{"compound": "Ag5Zn4Al intermetallic", "space_group": "R-3m", "method": "r²SCAN", "spin polarisation of the current, negative for the minority spin [%]": 0.00, "lowest plasma frequency of any direction [eV]": 8.50, "highest plasma frequency of any direction [eV]": 8.97, "resistivity times mean free path [10⁻¹⁶ Ω m²]": 9.4, "resistivity times mean free path, along the best axis [10⁻¹⁶ Ω m²]": 9.0, "resistivity times mean free path, along the worst axis [10⁻¹⁶ Ω m²]": 10.1}
{"compound": "Zr2Se3 (zirconium selenide)", "space_group": "R-3", "method": "r²SCAN+rVV10", "spin polarisation of the current, negative for the minority spin [%]": 0.00, "root-mean-square Fermi velocity [10⁵ m/s]": 4.27, "lowest plasma frequency of any direction [eV]": 1.21, "resistivity times mean free path [10⁻¹⁶ Ω m²]": 27.8, "resistivity times mean free path, along the best axis [10⁻¹⁶ Ω m²]": 20.0, "resistivity times mean free path, along the worst axis [10⁻¹⁶ Ω m²]": 126.2}
{"compound": "WRe3C2 (tungsten rhenium carbide)", "space_group": "P3m1", "method": "r²SCAN", "spin polarisation of the current, negative for the minority spin [%]": 0.00, "lowest plasma frequency of any direction [eV]": 3.36, "highest plasma frequency of any direction [eV]": 4.44, "resistivity times mean free path [10⁻¹⁶ Ω m²]": 14.8, "resistivity times mean free path, along the best axis [10⁻¹⁶ Ω m²]": 13.2, "resistivity times mean free path, along the worst axis [10⁻¹⁶ Ω m²]": 19.4}
{"compound": "Mo2Co intermetallic", "space_group": "I4/mcm", "method": "r²SCAN", "spin polarisation of the current, negative for the minority spin [%]": 0.00, "lowest plasma frequency of any direction [eV]": 3.28, "highest plasma frequency of any direction [eV]": 3.78, "resistivity times mean free path [10⁻¹⁶ Ω m²]": 12.0, "resistivity times mean free path, along the best axis [10⁻¹⁶ Ω m²]": 10.6, "resistivity times mean free path, along the worst axis [10⁻¹⁶ Ω m²]": 12.9}
{"compound": "MgInS2 (magnesium indium sulfide)", "space_group": "Fd-3m", "method": "r²SCAN", "spin polarisation of the current, negative for the minority spin [%]": 0.00, "lowest plasma frequency of any direction [eV]": 3.60, "highest plasma frequency of any direction [eV]": 3.60, "resistivity times mean free path [10⁻¹⁶ Ω m²]": 20.8, "resistivity times mean free path, along the best axis [10⁻¹⁶ Ω m²]": 20.8, "resistivity times mean free path, along the worst axis [10⁻¹⁶ Ω m²]": 20.8}
{"compound": "IrZn2 intermetallic", "space_group": "Cmcm", "method": "r²SCAN+rVV10", "spin polarisation of the current, negative for the minority spin [%]": 0.00, "root-mean-square Fermi velocity [10⁵ m/s]": 8.39, "lowest plasma frequency of any direction [eV]": 4.13, "resistivity times mean free path [10⁻¹⁶ Ω m²]": 15.4, "resistivity times mean free path, along the best axis [10⁻¹⁶ Ω m²]": 9.3, "resistivity times mean free path, along the worst axis [10⁻¹⁶ Ω m²]": 23.3}
{"compound": "Sn3SbAs2", "space_group": "I4/mmm", "method": "r²SCAN+rVV10", "spin polarisation of the current, negative for the minority spin [%]": 0.00, "root-mean-square Fermi velocity [10⁵ m/s]": 13.99, "lowest plasma frequency of any direction [eV]": 7.98, "resistivity times mean free path [10⁻¹⁶ Ω m²]": 10.5, "resistivity times mean free path, along the best axis [10⁻¹⁶ Ω m²]": 10.0, "resistivity times mean free path, along the worst axis [10⁻¹⁶ Ω m²]": 11.6}
{"compound": "Ca3NiN (calcium nickel nitride)", "space_group": "Cmcm", "method": "r²SCAN", "spin polarisation of the current, negative for the minority spin [%]": 0.00, "lowest plasma frequency of any direction [eV]": 2.27, "highest plasma frequency of any direction [eV]": 4.63, "resistivity times mean free path [10⁻¹⁶ Ω m²]": 22.7, "resistivity times mean free path, along the best axis [10⁻¹⁶ Ω m²]": 11.9, "resistivity times mean free path, along the worst axis [10⁻¹⁶ Ω m²]": 45.1}
{"compound": "Sc3OsC4 (scandium osmium carbide)", "space_group": "Immm", "method": "r²SCAN+rVV10", "spin polarisation of the current, negative for the minority spin [%]": 0.00, "root-mean-square Fermi velocity [10⁵ m/s]": 4.51, "lowest plasma frequency of any direction [eV]": 1.94, "resistivity times mean free path [10⁻¹⁶ Ω m²]": 18.2, "resistivity times mean free path, along the best axis [10⁻¹⁶ Ω m²]": 8.9, "resistivity times mean free path, along the worst axis [10⁻¹⁶ Ω m²]": 55.7}
{"compound": "Li2In3Sn3 intermetallic", "space_group": "I-4m2", "method": "r²SCAN", "spin polarisation of the current, negative for the minority spin [%]": 0.00, "lowest plasma frequency of any direction [eV]": 3.39, "highest plasma frequency of any direction [eV]": 3.80, "resistivity times mean free path [10⁻¹⁶ Ω m²]": 28.5, "resistivity times mean free path, along the best axis [10⁻¹⁶ Ω m²]": 26.2, "resistivity times mean free path, along the worst axis [10⁻¹⁶ Ω m²]": 34.7}
{"compound": "Cu2HgZn2 intermetallic", "space_group": "I4/mmm", "method": "r²SCAN+rVV10", "spin polarisation of the current, negative for the minority spin [%]": 0.00, "root-mean-square Fermi velocity [10⁵ m/s]": 13.43, "lowest plasma frequency of any direction [eV]": 8.47, "resistivity times mean free path [10⁻¹⁶ Ω m²]": 9.3, "resistivity times mean free path, along the best axis [10⁻¹⁶ Ω m²]": 9.2, "resistivity times mean free path, along the worst axis [10⁻¹⁶ Ω m²]": 9.5}
{"compound": "PbGeAsO6", "space_group": "P312", "method": "r²SCAN+rVV10", "spin polarisation of the current, negative for the minority spin [%]": 0.00, "root-mean-square Fermi velocity [10⁵ m/s]": 4.17, "lowest plasma frequency of any direction [eV]": 2.59, "resistivity times mean free path [10⁻¹⁶ Ω m²]": 24.6, "resistivity times mean free path, along the best axis [10⁻¹⁶ Ω m²]": 18.3, "resistivity times mean free path, along the worst axis [10⁻¹⁶ Ω m²]": 29.8}
{"compound": "Hf2Si3", "space_group": "Pmmn", "method": "r²SCAN+rVV10", "spin polarisation of the current, negative for the minority spin [%]": 0.00, "root-mean-square Fermi velocity [10⁵ m/s]": 5.87, "lowest plasma frequency of any direction [eV]": 2.93, "resistivity times mean free path [10⁻¹⁶ Ω m²]": 19.5, "resistivity times mean free path, along the best axis [10⁻¹⁶ Ω m²]": 15.8, "resistivity times mean free path, along the worst axis [10⁻¹⁶ Ω m²]": 31.8}
{"compound": "Cu6Zn6Al intermetallic", "space_group": "I4/mmm", "method": "r²SCAN", "spin polarisation of the current, negative for the minority spin [%]": 0.00, "lowest plasma frequency of any direction [eV]": 8.08, "highest plasma frequency of any direction [eV]": 8.42, "resistivity times mean free path [10⁻¹⁶ Ω m²]": 9.2, "resistivity times mean free path, along the best axis [10⁻¹⁶ Ω m²]": 8.7, "resistivity times mean free path, along the worst axis [10⁻¹⁶ Ω m²]": 10.2}
{"compound": "Sc4Te3I2", "space_group": "P-3m1", "method": "r²SCAN", "spin polarisation of the current, negative for the minority spin [%]": 0.00, "highest plasma frequency of any direction [eV]": 3.90, "resistivity times mean free path [10⁻¹⁶ Ω m²]": 22.6, "resistivity times mean free path, along the best axis [10⁻¹⁶ Ω m²]": 15.2, "root-mean-square Fermi velocity [10⁵ m/s]": 4.17, "plasma frequency along a [eV]": 3.90}
{"compound": "MgCu3H (magnesium copper hydride)", "space_group": "Pm-3m", "method": "r²SCAN", "spin polarisation of the current, negative for the minority spin [%]": 0.00, "lowest plasma frequency of any direction [eV]": 7.88, "highest plasma frequency of any direction [eV]": 7.88, "resistivity times mean free path [10⁻¹⁶ Ω m²]": 8.8, "resistivity times mean free path, along the best axis [10⁻¹⁶ Ω m²]": 8.8, "resistivity times mean free path, along the worst axis [10⁻¹⁶ Ω m²]": 8.8}